First-principles data

non-crystalline In–Ga–Zn oxide with [In]:[Ga]:[Zn] = 1:2:1, O atom (bonded to 2 Ga and 1 Zn; 2.52 Å from the defect) at interstitial H (charge -1; as H on metal; nearest metals Ga at 1.6 Å, Zn at 2.1 Å, Ga at 2.7 Å, Ga at 3.1 Å and Ga at 3.2 Å)
functional: LAK on r²SCAN geometries
remark: such values missed their lab check; a learned potential made the glass; usually not the lowest form at this charge; includes a lasting rearrangement of the glass
C_Q(¹⁷O): 4.77 MHz

non-crystalline In–Ga–Zn oxide with [In]:[Ga]:[Zn] = 2:2:1, O atom (bonded to 2 In and 2 Zn; 3.04 Å from the defect) at interstitial H (charge +1; as a hydroxyl; nearest metals Zn at 2.4 Å, Zn at 2.6 Å, In at 2.7 Å, In at 2.7 Å and In at 2.8 Å)
functional: LAK on r²SCAN geometries
remark: such values missed their lab check; a learned potential made the glass
C_Q(¹⁷O): 2.17 MHz

a-InGaZnO4 at a low density of 5.24 g/cm³, O atom (bonded to 3 In and 1 Zn at 2.08 to 2.27 Å), no defects, quench #6
functional: LAK on r²SCAN geometries
remark: such values missed their lab check; a learned potential made the glass
C_Q(¹⁷O): -2.15 MHz

amorphous In-Ga oxide (In:Ga = 1:5), O atom (bonded to 1 In and 2 Ga at 1.83 to 2.18 Å), defect-free, quenched sample 1
functional: r²SCAN with semicore states
remark: such values missed their lab check; a learned potential made the glass
C_Q(¹⁷O): 3.78 MHz